DFT results

## anatase (titanium dioxide), titanium-site platinum, 1 in 10
optB88-vdW results
remark: doubtful: it includes the strain energy of another functional's geometry
energy of substitution: 8.99 eV

## SiO2 [C2/m], Br substituting for O (site 4 of 8), 1 in 24
optB88-vdW results
remark: doubtful: it includes the strain energy of another functional's geometry
energy of substitution: 5.17 eV

## CdZn6S7 [#160], sulfur-site selenium (site 4 of 7), 1 in 21
r2SCAN+D3(BJ)-ATM+SOC results
remark: doubtful: it includes the strain energy of another functional's geometry
energy of substitution: 0.42 eV

## TiVPt3Si5 [#156], platinum-site iron (site 3 of 3), 1 in 9
vdW-DF-C09 results
remark: doubtful: it includes the strain energy of another functional's geometry
energy of substitution: -0.47 eV

## Rb2AcLaS4 [#10], sulfur-site phosphorus (next to 2 Ac, 1 La and 3 Rb), 1 in 16
r2SCAN+D3(BJ) results
energy of substitution: 3.63 eV

## CuHg2BS4 [#82], mercury-site zinc (site 1 of 2), 1 in 8
HSE06 results
remark: doubtful: it includes the strain energy of another functional's geometry
energy of substitution: -1.49 eV

## FePd6In [P4/mmm], Ru substituting for Fe, 1 in 4
r2SCAN results
energy of substitution: 1.02 eV

## HfTa2N [P4/nmm], Sn substituting for Hf, 1 in 8
BEEF-vdW results
remark: doubtful: it includes the strain energy of another functional's geometry
energy of substitution: 5.12 eV

## Cu3Au-type Pd3Sn, tin-site lead, 1 in 8
N12 results
energy of substitution: 1.09 eV

## L12 MnNi3 [#221], nickel-site lithium, 1 in 24
HSE06 results
energy of substitution: 0.62 eV

## Hf2ZrTaS8 [#8], sulfur-site nitrogen (site 6 of 8), 1 in 16
rVV10 results
energy of substitution: 0.41 eV

## ordered Cd0.375Zn0.625S0.5Te0.5 [#156], tellurium-site antimony (site 4 of 4), 1 in 12
r2SCAN results
energy of substitution: 1.38 eV

## TaAl [I41/amd], Ge substituting for Al, 1 in 18
rMS-RPBEl results
remark: doubtful: it includes the strain energy of another functional's geometry
energy of substitution: 0.05 eV

## Ta2TiSi3C6 [P3m1], N substituting for C (site 5 of 6), 1 in 18
PET-OMAD-S (machine-learned potential) results
energy of substitution: -1.91 eV

## Mg3IrZn8 [#156], magnesium-site silver (next to 4 Mg and 12 Zn), 1 in 9
r2SCAN+rVV10 results
energy of substitution: -0.05 eV

## TaIrSi [P21/m], Bi substituting for Si (next to 5 Ir and 4 Ta), 1 in 12
r2SCAN+SOC results
remark: doubtful: it includes the strain energy of another functional's geometry
energy of substitution: 4.97 eV

## Co3Si [#194], silicon-site arsenic, 1 in 6
PBEsol results
remark: doubtful: the cells may be in different spin or electronic states, so their differences needn't come from the stated change
energy of substitution: 1.24 eV

## Ni3CuAl4 [Im-3m], Cd substituting for Al, 1 in 16
LDA results
remark: doubtful: it includes the strain energy of another functional's geometry
energy of substitution: 1.52 eV

## BaFe2Al9 [#191], iron-site platinum, 1 in 4
LDA results
energy of substitution: -1.46 eV

## Nb3Au [#123], gold-site copper, 1 in 8
PBEsol results
energy of substitution: 0.72 eV

## MgMoN2 [P63/mmc], Ru substituting for Mg, 1 in 8
r2SCAN results
energy of substitution: 4.95 eV

## chalcopyrite zinc tin arsenide, zinc-site lead, 1 in 8
PBEsol results
remark: doubtful
energy of substitution: 1.68 eV

## Ti4CuAl5 [P3m1], Cd substituting for Al (site 4 of 5), 1 in 20
BEEF-vdW results
energy of substitution: 1.02 eV

## Pd8Zn2P [#123], zinc-site cadmium, 1 in 8
r2SCAN+D3(BJ) results
energy of substitution: 0.14 eV